DFT (r2SCAN) run on amorphous InGaZnO4, O atom (bonded to 2 In and 1 Ga; 3.02 Å from the defect) at an O vacancy holding one H (charge +1; as H on metal; the missing O was bonded to 3 In and 1 Zn; nearest metals Zn at 1.9 Å, In at 2.0 Å, In at 2.4 Å, In at 2.4 Å and Ga at 3.5 Å) (remark: such values missed their lab check; a learned potential made the glass) finished: quadrupole coupling C_Q of ¹⁷O = 5.65 MHz, field-gradient asymmetry η = 0.10
r2SCAN+rVV10 run on α-cristobalite SiO2(101) with 4.9 Si-H per nm², etch step (*O)3SiH + HF(g) + HF(g) → (*O)2SiHF + *OH + HF(g) (HF breaking the Si-O back bond, with a second HF as the proton's relay), 1.63 nm² cell (remark: this method missed its lab check on barriers) finished: activation barrier (from the adsorbed state) = 0.85 eV, transition-state energy (relative to the separated reactants) = 0.07 eV, reverse barrier (from the adsorbed products) = 0.42 eV, overall barrier (largest rise from any state to a later one, desorption included) = 0.85 eV